Calculated properties

Within r2SCAN with HSE06 band edges, a W dopant on a Zn site (W$_{Zn}$) in Se1 Zn1 (with the pure elements as reservoirs) (remark: not checked against measurements) is found to have an E$_{form}$ (E$_{F}$ at midgap) of 4.13 eV and a stable charge state q at midgap E$_{F}$ of 2 e.
Within a collision-limit estimate on CCSD(T)//PBE0-D3(BJ), the gas-phase reaction InH2(CF3) → InH(CF3) + H (remark: not checked against measurements) is found to have a log10 of the upper-bound first-order rate constant (s⁻¹) in the high-pressure limit at 200 °C of -16.5, a log10 of the upper-bound first-order rate constant (s⁻¹) in the high-pressure limit at 300 °C of -10.7 and a log10 of the upper-bound first-order rate constant (s⁻¹) in the high-pressure limit at 400 °C of -6.7.
Within ωB97X-D3(BJ), gaseous GeBrI⁻ (doublet, anion of: bromoiodogermylene) is found to have a mode 1 harmonic frequency (3 modes sorted low to high) of 71 cm-1, a mode 2 harmonic frequency (3 modes sorted low to high) of 196 cm-1 and a mode 3 harmonic frequency (3 modes sorted low to high) of 234 cm-1.
A complex of a P dopant on a Si site and a Si vacancy (P$_{Si}$–V$_{Si}$) in quartz (SiO$_{2}$) [P3$_{2}$21] (charge 0, spin 1/2, about C1 symmetry, nucleus: Si with 4 O at 1.60 to 1.62 Å, 3.59 Å from the atom with the most spin) was studied in HSE06 hybrid DFT (remark: the isotropic part lacks core polarization), where its ²⁹Si A-tensor principal component of least magnitude equals 0.11 MHz, its ²⁹Si hyperfine parameter A$_{2}$ (principal values ordered by magnitude) equals 0.14 MHz and its largest-magnitude principal component of A(²⁹Si) equals -0.76 MHz.
the ferroelectric orthorhombic phase of HfO$_{2}$ with 12.5% Ce on cation sites, the dopants filling neighbouring cation layers perpendicular to [100] one after another (stress-free, Hf28Ce4O64 cell, uniform polarization reversal through the tetragonal structure) was studied in r2SCAN meta-GGA (remark: the same calculation in r2SCAN+rVV10 missed its lab check; the tetragonal structure is no minimum here, so the path may pass by others; real films switch at far lower fields), where its intrinsic coercive field from the maximum slope of the switching path, forward equals 14.3 MV/cm and its E$_{c}$,int from the path's maximum slope, backward direction equals 14.3 MV/cm.
Within r2SCAN meta-GGA, a Zn atom (bonded to 4 O at 1.96 to 2.00 Å) (the highest in coupling of 3 such) in amorphous indium-zinc oxide (1:2 In:Zn) (defect-free, quenched sample 1) (remark: such values missed their lab check; a learned potential made the glass) is found to have a C_Q(⁶⁷Zn) of 22.8 MHz and a η$_{Q}$ of 0.53.
Within HSE06 hybrid DFT, a complex of a N dopant on an O site and a N dopant on an O site (N$_{O}$–N$_{O}$) in alpha-Al$_{2}$O$_{3}$ [R$\bar{3}$c] (charge -1, spin 1/2, about C1 symmetry, nucleus: N with 4 Al at 1.87 to 1.99 Å, part of the defect and with the most spin) is found to have a local p-channel spin population (PAW-sphere projection) of 0.420 electrons.
Within HSE06 on r2SCAN geometries, an O atom (bonded to 3 Ga at 1.85 to 2.03 Å) in amorphous gallium-zinc oxide (1:1 Ga:Zn) (defect-free, quenched sample 1) (remark: such values missed their lab check; a learned potential made the glass) is found to have a ¹⁷O C_Q of 5.09 MHz.
the product complex of the gas-phase ligand exchange IrCp(CO)2 + Al(CH3)3 → Ir(CH3)(CO)2 + Al(CH3)2Cp (singlet) was studied in PW6B95-D3(BJ)//ωB97X-D3(BJ) (remark: not checked against measurements), where its enthalpy relative to the separated reactants at 298 K equals -3.4 kJ/mol.
Within ωB97M-V//r2SCAN+rVV10, Hf(NMe2)4 adsorbed on Si0.5Ge0.5(100)-(2×1), with one Cl on each dimer atom (coverage 0.82 per nm², reacted: HfC8H24N4Cl (with Cl from the surface, on Si)) (remark: not checked against measurements; one random arrangement of the alloy; other products may be lower) is found to have an energy change on reactive adsorption of the gas-phase molecule (negative if exothermic) of -1.44 eV.
A surface Mo atom (bonded to 10 Mo, and to C and Co of the adsorbate; 0.1 Å above the adsorbate-free surface's top heavy atom; one of 2 alike) beside intact adsorbed CoCp(CO)2 on clean Mo(110) (coverage 0.89 per nm²) was studied in PBEsol ΔSCF on r2SCAN+rVV10 geometries (remark: its lab check passed, but had no case like this), where its Mo 3d5/2 core-level binding energy (CLBE, Fermi-level reference, aligned to one measured peak) equals 227.85 eV and its Mo 3d5/2 relative binding energy (substrate line set to zero) equals -0.04 eV.
Within PBEsol on HSE06 geometries, Na on Ga's site in wurtzite GaN [P63mc] (charge +1, spin 3/2, about C3v symmetry, nucleus: Ga with 4 N at 1.93 to 1.94 Å, 1.94 Å from the atom with the most spin, mean of 6 alike) (remark: the isotropic part lacks core polarization) is found to have a Fermi contact term for ⁶⁹Ga of -25.4 MHz and a b(⁶⁹Ga) (axial hf term, A∥ = a + 2b) of 0.69 MHz.
Within r2SCAN+rVV10, a slab model of the monoclinic ZrO$_{2}$ ($\bar{1}$11) surface (P21/c, free-standing, 2 cation layers) (with 4 × (O replaced by 2 F) on each face per 44 Å² cell) (remark: not checked against measurements; it may have no barrier to the lower form; only metastable) is found to have a mean bond length of F bound to 1 cation (at the face with the lower vacuum level) of 1.88 Å, a mean Bader charge of F bound to 1 cation (at the face with the lower vacuum level) of -0.64 e, an average bond length of 2-fold coordinated F at the surface with the lower vacuum level of 2.15 Å, an average QTAIM atomic charge of F coordinated to 2 cations at the surface with the lower vacuum level of -0.73 e, an average bond length of 3-fold coordinated F at the surface with the lower vacuum level of 2.26 Å and an average QTAIM atomic charge of F coordinated to 3 cations at the surface with the lower vacuum level of -0.77 e.
A Hf atom (in C9H17HfN2; bonded to 2 N and 5 C, and to 2 Si of the surface) of the adsorbed product of the step HfCp(NMe2)3 → Hf(C5H5)(NMe2)2* + NMe2* on clean Si(100)-p(2×2) with buckled dimers (coverage 0.85 per nm²) was studied in r2SCAN ΔSCF on r2SCAN+rVV10 geometries (remark: not checked against measurements; the product may have lower forms; less sure, as electrons probably drifted into a level that the hole pulls down; less sure for a transition metal in a compound), where its Hf 4f7/2 BE shift vs. Hf bound to 3 N and 5 C in CpHf(NMe2)3 vapor equals 0.62 eV and its final-state (screening) part of the Hf 4f7/2 shift (relative to Hf bonded to 3 N and 5 C in gaseous HfCp(NMe2)3) equals -1.91 eV.
Within ωB97M-V/C-PCM//B3LYP-D4, the attack of aqueous H$_{3}$PO$_{4}$ that severs the Zn–O bond of Zn(OH)(H$_{2}$O)$_{2}$–OGa(OH)$_{2}$(H$_{2}$O) (a molecular model of indium, gallium, zinc or tin oxides such as IGZO or ITO) (3 further explicit waters, etchant at 1 mol/L, a path on which the metal first binds the new group) (remark: this method missed its lab check; the change with temperature is unreliable; the metal has fewer neighbors than in many solids, so may react far more easily than its film; the metal may hold too few waters; ωB97M-V's barriers on metals are below measured ones; forms with a further bridge, which can be much lower, were left out) is found to have a log₁₀(k$_{TST}$/s⁻¹) per bond (80 °C, [etchant] = 1 M) of 9.7 and a log₁₀(k$_{TST}$/s⁻¹) per bond (160 °C, [etchant] = 1 M) of 10.2.
Within ωB97M-V/SMD//B3LYP-D4, the wet-etch step in which aqueous OH⁻ breaks the Ge-H bond of SiGe (modeled as the cluster GeH$_{2}$(SiH$_{3}$)-H) (3 further explicit waters, etchant at 1 mol/L, direct path with no adduct) (remark: this method missed its lab check; no saddle was found, so a constrained structure stands in for it) is found to have an electronic energy of the first transition state relative to the separated reactants (Ge-O forms and Ge-H breaks) of 69.9 kJ/mol.